hybrid DFT (HSE06) gives AlAsO4 in Cmmm an electron band mass of 0.33 m₀.

DFT-PBEsol gives AgB in R-3m a volume per atom of 11.9 Å³/atom.

DFT (r2SCAN) predicts that SrAg2S2 in I41/amd has a m_h* (harmonic average over directions) of 0.512 m₀.

vdW-DF2 gives Sr2IrRhIn4 in Amm2 (remark: doubtful: it relaxed to a cell whose proportions differ from the given one's by over 8%) a volume per atom of 26.9 Å³/atom.